Simulation summary

formula; system; theory; remark; result
substrate-free ZrO2 film 5 cation layers thick, cut parallel to the (101) plane of the tetragonal P42/nmc crystal; indexed on a 3.6 × 3.6 × 5.2 Å cell, at -1.5% biaxial strain, bare; one-shot HSE06 on r²SCAN+rVV10 orbitals and geometries; "this method missed its lab check; the k-mesh can miss a band edge"; IP (bulk VBM, average of both sides) 8.38 eV
a free-standing (010) film of 6 cation layers cut from polar orthorhombic (Pca21) Hf0.5Zr0.5O2; polar axis c, Hf and Zr in alternate planes, with 2 × (O replaced by 2 F) on each face per 27 Å² cell; r²SCAN+rVV10; "the same calculation in HSE06 missed its lab check; it may have no barrier to the lower form; only metastable; the k-mesh can miss a band edge"; IP (bulk VBM, average of both sides) 7.76 eV
a free-standing (101) film of 4 cation layers cut from polar orthorhombic (Pca21) HfO2; polar axis c, with 3 H2O taken up on each face and 1 × (H⁺ taken off on the positive face and H⁺ added on the negative face) per 36 Å² cell; one-shot HSE06 on r²SCAN+rVV10 orbitals and geometries; "not checked against measurements; sensitive to the arrangement of H; the k-mesh can miss a band edge"; "ionization potential of the positively poled surface 7.63 eV; ionization energy of the negative polar surface 6.48 eV; EA of the positively polarized surface 1.98 eV; χ (P⁻ surface) 0.82 eV; calculated VBM–CBM gap (counting any surface states) 5.65 eV"
freestanding (100)-oriented cubic fluorite CeO2 (Fm-3m) film 6 cation layers thick; with 1 NH3 taken up on each face per 29 Å² cell; HSE06 on r²SCAN+rVV10 geometries; "this method missed its lab check; sensitive to the arrangement of H; the k-mesh can miss a band edge"; IP (bulk VBM, average of both sides) 7.13 eV
substrate-free TiO2 film (tetragonal rutile, P42/mnm) with (110) orientation and 4 layers of cations; 2×1 cell, with 1 × (O replaced by 2 F) on each face per 38 Å² cell; one-shot HSE06 on r²SCAN+rVV10 orbitals and geometries; "this method missed its lab check; the k-mesh can miss a band edge"; IP (bulk VBM, average of both sides) 8.75 eV
a free-standing (100) film of 8 cation layers cut from rutile (P42/mnm) GeO2; bare; one-shot HSE06 on r²SCAN+rVV10 orbitals and geometries; "not checked against measurements; the k-mesh can miss a band edge"; "ionization energy averaged over both surfaces 9.61 eV; mean electron affinity of the two faces 5.72 eV; calculated VBM–CBM gap (counting any surface states) 3.89 eV"
freestanding (-111)-oriented monoclinic ZrO2 (P21/c) thin film with a thickness of 6 cation layers; bare, doped with 2 Y for Zr and 1 O vacancy per 44 Å² cell, dopants in the second cation layer; r²SCAN+rVV10; "not checked against measurements; the k-mesh can miss a band edge"; "ionisation potential of the dopant-side surface 6.33 eV; IP (far surface) 6.85 eV; depth of the conduction band minimum below the vacuum level of the face near the dopants 2.33 eV; electron affinity of the far surface 2.84 eV; calculated VBM–CBM gap (counting any surface states) 4.01 eV"